{"compound": "GaTa3N6", "space_group": "P1", "method": "DFT-r2SCAN", "heat of formation [eV atom⁻¹]": -1.08}
{"compound": "monoclinic Mg₃Be₇H₂₀", "space_group": "Pc", "method": "r2SCANh", "heat of formation [eV atom⁻¹]": -0.14}
{"compound": "Cu12ZrV4Se16", "space_group": "I-43m", "method": "DFT-r2SCAN", "heat of formation [eV atom⁻¹]": -0.52}
{"compound": "orthorhombic LiLu₂TaO₆", "space_group": "Pmn2₁", "method": "DFT-r2SCAN", "heat of formation [eV atom⁻¹]": -3.41}